Q: What does DFT-r2SCAN give for NiAs-type IrSn?
A: The spin polarisation of the current, negative for the minority spin is 0.00 %, the lowest plasma frequency of any direction is 5.32 eV, the highest plasma frequency of any direction is 6.91 eV, the resistivity times mean free path is 11.3 10⁻¹⁶ Ω m², the resistivity times mean free path, along the best axis is 10.1 10⁻¹⁶ Ω m² and the resistivity times mean free path, along the worst axis is 14.9 10⁻¹⁶ Ω m².